{"formula": "CaMg2AsBi", "sg": "P3m1", "xc": "GGA-PBEsol", "min. optical phonon freq. at Γ (imag. as negative) [cm^-1]": 81.71}